With DFT (PBEsol), we obtain for tetragonal Cr4IrRhSi2 (P-4m2, No. 115) (remark: doubtful) a D(E) averaged from about 0.2 eV below to about 0.2 eV above EF of 0.917 states/eV per atom, a spin polarization near the Fermi level of 92.91 % and a max. atomic spin moment ms of 1.764 μB.
With rSCAN, we obtain for WPt5 (P4/mmm) a D(E) averaged from about 0.2 eV below to about 0.2 eV above EF of 1.157 states/eV per atom.
With r²SCAN+rVV10, we obtain for MnRuBr6 (C2/m) a D(E) averaged from about 0.2 eV below to about 0.2 eV above EF of 0.332 states/eV per atom, a spin polarization near the Fermi level of -9.56 % and a max. atomic spin moment ms of 4.416 μB.
With TM, we obtain for AuInSn (C2/m) a D(E) averaged from about 0.2 eV below to about 0.2 eV above EF of 0.439 states/eV per atom.
With HSE06 hybrid DFT, we obtain for orthorhombic Mg2AlSi2 (Immm, No. 71) (+1.6% [010] uniaxial strain, lateral dimensions fixed) a D(E) averaged from about 0.2 eV below to about 0.2 eV above EF of 0.297 states/eV per atom, a strain energy Es of 2.424 meV per atom and a tension-positive uniaxial stress of 2.598 GPa.
Calculations on monoclinic IrCu6 (C2/m, No. 12) with DFT (PBEsol) yield a D(E) averaged from about 0.2 eV below to about 0.2 eV above EF of 0.540 states/eV per atom.
With r2SCAN meta-GGA, we obtain for A15 V3Co ((110)-plane biaxial strain: +2%, cell clamped out of plane) a D(E) averaged from about 0.2 eV below to about 0.2 eV above EF of 0.680 states/eV per atom and an average in-plane normal stress (+ tensile, − compressive) of 9.612 GPa.
Calculations on monoclinic Si7C (Pm, No. 6) with GFN1-xTB (tight binding) yield a D(E) averaged from about 0.2 eV below to about 0.2 eV above EF of 0.050 states/eV per atom.
Calculations on hexagonal Zr3Co2Cu3 (P-62m, No. 189) ([0001] axis strained uniaxially by -0.75%) with DFT (PBEsol) yield a D(E) averaged from about 0.2 eV below to about 0.2 eV above EF of 0.930 states/eV per atom, a strain energy Es of 0.088 meV per atom and a tension-positive uniaxial stress of -0.444 GPa.
With HSE06 hybrid DFT, we obtain for cubic TaNbWMo (F-43m, No. 216) ([001] axis strained uniaxially by +1.5%) a D(E) averaged from about 0.2 eV below to about 0.2 eV above EF of 0.589 states/eV per atom, an average band velocity magnitude at EF of 7.869 10⁵ m/s, a strain energy Es of 2.290 meV per atom and a tension-positive uniaxial stress of 3.198 GPa.
Calculations on tetragonal Ba2TiSnS6 (P4mm, No. 99) (biaxially strained by -1.6% in the (001) plane) with DFT (PBEsol) yield a D(E) averaged from about 0.2 eV below to about 0.2 eV above EF of 0.253 states/eV per atom.
Calculations on tetragonal YbFeIn5 (P4/mmm, No. 123) with r²SCAN+SOC (remark: not the ground state; 4f moments left out) yield a D(E) averaged from about 0.2 eV below to about 0.2 eV above EF of 0.466 states/eV per atom, a max. atomic spin moment ms of 2.553 μB and a maximum absolute local orbital moment of 0.071 μB.